Simulation summary

compound & system & method & remark & oxygen-17 quadrupolar coupling C_Q [MHz] \\
\hline
low-density a-InGaZnO4 model with ρ = 4.75 g·cm⁻³ & O atom (bonded to 1 In, 1 Ga and 1 Zn; 3.01 Å from the defect) at an O vacancy holding one H (charge +1; as H on metal; the missing O was bonded to 2 In and 1 Ga; nearest metals Ga at 1.9 Å, In at 2.1 Å, In at 2.5 Å, Ga at 3.3 Å and In at 3.7 Å) & HSE06 on r2SCAN geometries & such values missed their lab check; a learned potential made the glass & 6.00 \\